r2SCAN+U run on molybdic oxide-II finished: bulk modulus = 43 GPa
r²SCAN run on KHf4Nb2N9 (#5), anion: N finished: energy of hydrolysis to NH3 = -1.59 eV per H₂O
r2SCAN+rVV10 run on (110)-oriented MnCr2O5 surface (#63) finished: surface energy = 1.25 J/m²
r²SCAN run on norsethite barium magnesium carbonate (#167) finished: density = 3.84 g/cm³, energy above competing phases = 1 meV/atom, cohesive energy = 5.91 eV/atom; vs observed: BaMg(CO3)2 (norsethite): density = 3.838 g/cm³ (298 K, X-ray cell volume)